DFT results

Q: What does HSE06 at r2SCAN's lattice give for a defect pair of antisite C on the Si sublattice and F on the C site (C$_{Si}$–F$_{C}$) in 4H-SiC in P6$_{3}$mc, no. 186 (4H polytype, charge state 0, point group Cs)?
A: The mean distance from C to 3 C neighbours (for the defect's C) is 1.569 Å and the bond length F-Si (at the defect) is 1.616 Å.